{"compound": "SrCaSb", "space_group": "I4/mmm, #139", "method": "PBEsol", "remark": "without LO-TO splitting", "highest-frequency Γ mode without LO–TO splitting [cm⁻¹]": 213}